Sc<sub>3</sub>IrGa<sub>2</sub>Al<sub>3</sub>, (10-10)-oriented film, roughly 12 angstroms thick, using the ordered phase's crystallographic axes by BEEF-vdW => vacuum work function 3.80 eV
CaRhBi (space group Pnma), (010) slab, 7.0-Å-thick slab by HSE06 => vacuum work function 3.73 eV